[r2SCAN ΔSCF] amorphous InGaZnO4 (cooled at 3 K/ps), In atom (neighbours O at 2.08, 2.08, 2.10, 2.17 and 2.24 Å; nearest metal Zn at 2.89 Å), defect-free, quenched sample 1 (remark: not checked against measurements; a learned potential made the glass): core-electron binding energy shift ΔCEBE of In 3d from the In mean in the defect-free film = 0.23 eV
[HSE06 ΔSCF on r2SCAN geometries] amorphous In2O3, nearest metal to an H on metal at an O vacancy holding two H (charge +2) (remark: not checked against measurements; a learned potential made the glass; without the cell's charged background, about 0.2 eV higher per unit of positive charge): average In 3d binding energy shift for 4 sites occupied by In, with respect to the In average in the defect-free film = 0.31 eV, ΔEB(In 3d) relative to the In average in the defect-free film (minimum of 4 In sites) = 0.06 eV, highest indium 3d binding-energy shift among the 4 sites occupied by indium, with that element's mean in the defect-free film taken as zero = 0.51 eV
[LAK ΔSCF on r2SCAN geometries] amorphous mixed oxide of indium, gallium and zinc in the atomic proportions 5:1:3, In atom (neighbours O at 2.04, 2.11, 2.22 and 2.23 Å; H at 1.84 Å; nearest metal In at 3.14 Å; 1.84 Å from the defect) at an O vacancy holding one H (charge -1; as H on metal; the missing O was bonded to 2 In, 1 Ga and 1 Zn; nearest metals In at 1.8 Å, In at 1.9 Å, In at 2.7 Å, In at 3.3 Å and Ga at 3.6 Å) (remark: not checked against measurements; a learned potential made the glass; it may ionize in a larger cell; metals trap two of the electrons, and in HSE06 such forms are almost never as stable as charge +1; without the cell's charged background, about 0.2 eV higher per unit of positive charge): core-electron binding energy shift ΔCEBE of In 3d from the In mean in the defect-free film = -0.06 eV
[LAK ΔSCF on r2SCAN geometries] amorphous oxide of In and Zn in the atomic ratio 5:1, In atom (neighbours O at 2.10, 2.16, 2.18, 2.25 and 2.61 Å; H at 1.91 Å; nearest metal In at 3.11 Å; 1.91 Å from the defect) at an O vacancy holding one H (charge +1; as H on metal; the missing O was bonded to 3 In; nearest metals In at 2.1 Å, In at 2.3 Å, In at 2.5 Å, In at 3.1 Å and In at 3.2 Å) (remark: not checked against measurements; a learned potential made the glass; without the cell's charged background, about 0.2 eV higher per unit of positive charge): core-electron binding energy shift ΔCEBE of In 3d from the In mean in the defect-free film = 0.36 eV
[HSE06 ΔSCF on r2SCAN geometries] amorphous mixed oxide of indium, gallium and zinc in the atomic proportions 3:1:2, metal with a share of the trapped electrons at an O vacancy (charge 0) (remark: not checked against measurements; a learned potential made the glass; some sites may ionize in a larger cell; some sites include a lasting rearrangement of the glass): average In 3d binding energy shift for 21 sites occupied by In, with respect to the In average in the defect-free film = -0.45 eV, ΔEB(In 3d) relative to the In average in the defect-free film (minimum of 21 In sites) = -0.86 eV, highest indium 3d binding-energy shift among the 21 sites occupied by indium, with that element's mean in the defect-free film taken as zero = 0.02 eV, 1σ width of the In 3d core-level shift (CLS) distribution for the 21 sites where that species is In = 0.25 eV, In 3d BE shift vs. the defect-free film's In mean (average of the 5 sites with 3 O as bonded neighbors) = -0.50 eV, In 3d BE shift vs. the defect-free film's In mean (average of the 9 sites with 4 O as bonded neighbors) = -0.45 eV
[r2SCAN ΔSCF] amorphous oxide of In and Ga in the atomic ratio 3:1, In atom (with a share of the trapped electrons; neighbours O at 2.05, 2.19, 2.28 and 2.57 Å; nearest metal Ga at 2.56 Å; 3.24 Å from the defect) at interstitial H (charge -1; as a hydroxyl; nearest metals In at 2.7 Å, In at 2.7 Å, In at 2.7 Å, Ga at 2.8 Å and In at 3.2 Å) (remark: not checked against measurements; a learned potential made the glass; metals trap two of the electrons, and in HSE06 such forms are almost never as stable as charge +1; includes a lasting rearrangement of the glass; without the cell's charged background, about 0.2 eV higher per unit of positive charge): core-electron binding energy shift ΔCEBE of In 3d from the In mean in the defect-free film = -0.32 eV
[LAK ΔSCF on r2SCAN geometries] amorphous In-Ga-Zn oxide (In:Ga:Zn = 2:1:1), In atom (with a share of the trapped electrons; neighbours O at 2.07, 2.16 and 2.28 Å; nearest metal In at 3.08 Å; 2.8 Å from the defect) at an O vacancy holding one H (charge -1; as H on metal; the missing O was bonded to 3 In and 1 Zn; nearest metals Zn at 1.8 Å, In at 2.2 Å, In at 2.7 Å, In at 2.8 Å and In at 3.4 Å) (remark: not checked against measurements; a learned potential made the glass; it may ionize in a larger cell; metals trap two of the electrons, and in HSE06 such forms are almost never as stable as charge +1; without the cell's charged background, about 0.2 eV higher per unit of positive charge): core-electron binding energy shift ΔCEBE of In 3d from the In mean in the defect-free film = -0.62 eV
[r2SCAN ΔSCF] amorphous In-Ga-Zn oxide (In:Ga:Zn = 5:1:6), In atom (neighbours O at 2.13, 2.19, 2.23, 2.26 and 2.32 Å; H at 1.87 Å; nearest metal In at 3.29 Å; 1.87 Å from the defect) at interstitial H (charge -1; as H on metal; nearest metals In at 1.9 Å, In at 1.9 Å, In at 2.8 Å, Zn at 3.0 Å and Zn at 3.2 Å) (remark: not checked against measurements; a learned potential made the glass; usually not the lowest form at this charge; without the cell's charged background, about 0.2 eV higher per unit of positive charge): core-electron binding energy shift ΔCEBE of In 3d from the In mean in the defect-free film = 0.16 eV
[r2SCAN ΔSCF] amorphous In-Ga-Zn oxide (In:Ga:Zn = 2:2:1), In atom (neighbours O at 2.10, 2.11, 2.13, 2.14 and 2.28 Å; nearest metal Zn at 3.10 Å; 3.76 Å from the defect) at interstitial H (charge +1; as a hydroxyl; nearest metals Ga at 2.3 Å, Ga at 2.5 Å, Ga at 2.6 Å, In at 2.7 Å and In at 3.5 Å) (remark: not checked against measurements; a learned potential made the glass; includes a lasting rearrangement of the glass; without the cell's charged background, about 0.2 eV higher per unit of positive charge): core-electron binding energy shift ΔCEBE of In 3d from the In mean in the defect-free film = 0.12 eV
[HSE06 ΔSCF on r2SCAN geometries] amorphous mixed oxide of indium, gallium and zinc in the atomic proportions 2:1:3, In atom (with a share of the trapped electrons; neighbours O at 2.09, 2.16, 2.29 and 2.58 Å; nearest metal In at 2.76 Å; 2.74 Å from the defect) at an O vacancy holding one H (charge -1; as H on metal; the missing O was bonded to 1 In and 2 Zn; nearest metals Zn at 1.9 Å, Zn at 2.2 Å, In at 2.4 Å, In at 2.8 Å and Zn at 3.1 Å) (remark: not checked against measurements; a learned potential made the glass; it may ionize in a larger cell; metals trap two of the electrons, and in HSE06 such forms are almost never as stable as charge +1; without the cell's charged background, about 0.2 eV higher per unit of positive charge): core-electron binding energy shift ΔCEBE of In 3d from the In mean in the defect-free film = -0.28 eV
[HSE06 ΔSCF on r2SCAN geometries] amorphous mixed oxide of indium, gallium and zinc in the atomic proportions 2:1:2, In atom (with a share of the trapped electrons; neighbours O at 2.12, 2.19, 2.39 and 2.42 Å; nearest metal In at 3.10 Å; 1.85 Å from the defect) at an O vacancy (charge 0; the missing O was bonded to 3 In; nearest metals In at 1.8 Å, In at 1.9 Å, In at 2.5 Å, In at 3.2 Å and Zn at 3.5 Å) (remark: not checked against measurements; a learned potential made the glass): core-electron binding energy shift ΔCEBE of In 3d from the In mean in the defect-free film = -0.55 eV
[HSE06 ΔSCF on r2SCAN geometries] amorphous mixed oxide of indium, gallium and zinc in the atomic proportions 10:1:1, In atom (with a share of the trapped electrons; neighbours O at 2.16, 2.23, 2.33 and 2.64 Å; nearest metal In at 3.03 Å; 3.27 Å from the defect) at an O vacancy holding one H (charge -1; as H on metal; the missing O was bonded to 2 In and 1 Ga; nearest metals Ga at 2.0 Å, In at 2.7 Å, In at 3.0 Å, In at 3.1 Å and In at 3.4 Å) (remark: not checked against measurements; a learned potential made the glass; it may ionize in a larger cell; metals trap two of the electrons, and in HSE06 such forms are almost never as stable as charge +1; includes a lasting rearrangement of the glass; without the cell's charged background, about 0.2 eV higher per unit of positive charge): core-electron binding energy shift ΔCEBE of In 3d from the In mean in the defect-free film = -0.61 eV
[HSE06 ΔSCF on r2SCAN geometries] amorphous mixed oxide of indium, gallium and zinc in the atomic proportions 3:1:1, In atom (neighbours O at 2.06, 2.08, 2.14, 2.18 and 2.28 Å; nearest metal In at 3.22 Å; 2.65 Å from the defect) at interstitial H (charge +1; as a hydroxyl; nearest metals Ga at 2.5 Å, Zn at 2.6 Å, In at 2.7 Å, In at 2.9 Å and In at 3.1 Å) (remark: not checked against measurements; a learned potential made the glass; without the cell's charged background, about 0.2 eV higher per unit of positive charge): core-electron binding energy shift ΔCEBE of In 3d from the In mean in the defect-free film = 0.46 eV
[r2SCAN ΔSCF] amorphous mixed oxide of indium, gallium and zinc in the atomic proportions 4:2:3, In atom (with a share of the trapped electrons; neighbours O at 2.08, 2.13 and 2.17 Å; nearest metal In at 2.84 Å; 1.72 Å from the defect) at an O vacancy (charge 0; the missing O was bonded to 2 In and 2 Zn; nearest metals In at 1.7 Å, In at 2.2 Å, Zn at 2.2 Å, Zn at 2.6 Å and In at 3.4 Å) (remark: not checked against measurements; a learned potential made the glass): core-electron binding energy shift ΔCEBE of In 3d from the In mean in the defect-free film = -0.29 eV
[HSE06 ΔSCF] Al₂O₃ on InGaZnO₄ (both amorphous), In atom (bonded to 3 O at 2.06 to 2.19 Å and 1 N at 2.16 Å; bonded to the added N; 1.0 Å into the amorphous Al2O3 from the interface) at an O vacancy with added N (charge -1; 2.6 Å into the amorphous Al2O3 from the interface) in a stack (remark: atoms' shifts narrowly missed their lab check; one small model of the interface; includes a wider rearrangement of the stack; the band offset between the layers probably has the wrong sign): In 3d binding energy shift relative to the average inside the defect-free amorphous InGaZnO₄ = 0.33 eV
[r2SCAN ΔSCF] amorphous oxide of In and Ga in the atomic ratio 1:5, In atom (with a share of the trapped electrons; neighbours O at 2.10, 2.10, 2.37 and 2.57 Å; nearest metal In at 2.84 Å; 3.3 Å from the defect) at interstitial H (charge -1; as a hydroxyl; nearest metals Ga at 2.6 Å, Ga at 2.6 Å, In at 2.8 Å, Ga at 3.1 Å and Ga at 3.1 Å) (remark: not checked against measurements; a learned potential made the glass; metals trap two of the electrons, and in HSE06 such forms are almost never as stable as charge +1; without the cell's charged background, about 0.2 eV higher per unit of positive charge): core-electron binding energy shift ΔCEBE of In 3d from the In mean in the defect-free film = -0.57 eV
[HSE06 ΔSCF on r2SCAN geometries] amorphous oxide of In and Zn in the atomic ratio 1:3, In atom (with a share of the trapped electrons; neighbours O at 2.20, 2.28, 2.29 and 2.31 Å; nearest metal Zn at 2.73 Å; 1.7 Å from the defect) at an O vacancy holding one H (charge -1; as H on metal; the missing O was bonded to 3 In and 1 Zn; nearest metals In at 1.7 Å, Zn at 2.0 Å, Zn at 2.2 Å, Zn at 2.7 Å and Zn at 3.0 Å) (remark: not checked against measurements; a learned potential made the glass; it may ionize in a larger cell; metals trap two of the electrons, and in HSE06 such forms are almost never as stable as charge +1; without the cell's charged background, about 0.2 eV higher per unit of positive charge): core-electron binding energy shift ΔCEBE of In 3d from the In mean in the defect-free film = -0.38 eV